Simulation summary

HSE06 gives the (001) surface plane of GaCuOS in P2_1/c (14.7 Å thick layer) an average nearest-neighbor distance of 2.031 Å, a slab thickness between the outermost nuclei of 15.18 Å and a shortest interatomic distance of 1.769 Å.

r²SCAN predicts that the (100) surface plane of Ni2CuAl intermetallic in I4/mmm (5.6 Å thick layer) has an average nearest-neighbor distance of 2.421 Å, a slab thickness between the outermost nuclei of 3.750 Å and a shortest interatomic distance of 2.377 Å.

r²SCAN predicts that the (010) surface plane of La2IrPd intermetallic in Amm2 (7.9 Å thick layer) has an average nearest-neighbor distance of 2.810 Å, a slab thickness between the outermost nuclei of 6.201 Å and a shortest interatomic distance of 2.577 Å.

r²SCAN gives the (111) surface plane of CuSn2 intermetallic in Fm-3m (11.1 Å thick layer) an average nearest-neighbor distance of 2.745 Å, a slab thickness between the outermost nuclei of 9.262 Å and a shortest interatomic distance of 2.711 Å.